Simulation summary

Calculations on TlDySe₂ (thallium dysprosium selenide) [R-3m] with r2SCAN+rVV10 yield a density ρ of 7.68 g/cm3 and a decomposition energy (negative if stable) of -54 meV/atom. Experiment gives it a density of 7.44 g/cm³ (α-NaFeO2 type, X-ray).
With DFT (r2SCAN), we obtain for Co₇Ge (cobalt germanide) [Fm-3m] a density ρ of 9.02 g/cm3, a decomposition energy (negative if stable) of 65 meV/atom, a cohesive energy (E_coh) of 4.58 eV per atom and a DOS at EF of 0.67 per eV per atom.
Calculations on RhTe₂ (rhodium ditelluride) [R-3m] with DFT (r2SCAN) yield a density ρ of 7.50 g/cm3, a decomposition energy (negative if stable) of 77 meV/atom, a cohesive energy (E_coh) of 3.72 eV per atom and a DOS at EF of 0.44 per eV per atom. Measurements on RhTe2 (pyrite, Pa-3) find a density of 8.89 g/cm³ (polycrystal, X-ray density from lattice parameter).
Calculations on intermetallic Co₄PtGa₅ [P4/mmm] with DFT (r2SCAN) yield a density ρ of 10.52 g/cm3, a decomposition energy (negative if stable) of 58 meV/atom, a cohesive energy (E_coh) of 4.12 eV per atom and a DOS at EF of 0.33 per eV per atom.
Calculations on Li₂PbSe₃ (lithium lead selenide) [Cmc2₁] with r2SCAN+rVV10 yield a density ρ of 4.84 g/cm3, a decomposition energy (negative if stable) of 144 meV/atom and a cohesive energy (E_coh) of 3.20 eV per atom.
With DFT (PBEsol), we obtain for intermetallic Y₄MgAg₃ [Im-3m] a density ρ of 6.17 g/cm3, a decomposition energy (negative if stable) of 25 meV/atom and a DOS at EF of 0.75 per eV per atom.
Calculations on Ta2B [I4/mcm] with DFT (r2SCAN) yield a density ρ of 15.20 g/cm3, a decomposition energy (negative if stable) of 33 meV/atom, a cohesive energy (E_coh) of 7.95 eV per atom and a DOS at EF of 0.44 per eV per atom. In experiments on Ta2B (I4/mcm), the density is 15.2 g/cm³ (tetragonal).
Calculations on NaTi₂SbO₆ [R3] with DFT (r2SCAN) yield a density ρ of 4.72 g/cm3, a decomposition energy (negative if stable) of 47 meV/atom and a cohesive energy (E_coh) of 5.61 eV per atom.
With DFT (r2SCAN), we obtain for GeAs2 [Pmc21] a density ρ of 4.65 g/cm3, a decomposition energy (negative if stable) of 5 meV/atom and a cohesive energy (E_coh) of 3.27 eV per atom.
Calculations on Sc₂BC₂ [I4/mmm] with DFT (PBEsol) yield a density ρ of 3.59 g/cm3, a decomposition energy (negative if stable) of 29 meV/atom and a DOS at EF of 0.36 per eV per atom.
With BEEF-vdW, we obtain for intermetallic ScCuAu [Cmcm] a density ρ of 9.39 g/cm3 and a DOS at EF of 0.57 per eV per atom.
Calculations on BaNi₂Ge₂ (barium nickel germanide) [I4/mmm] with DFT (r2SCAN) yield a density ρ of 6.54 g/cm3, a decomposition energy (negative if stable) of 32 meV/atom, a cohesive energy (E_coh) of 4.31 eV per atom and a DOS at EF of 0.52 per eV per atom.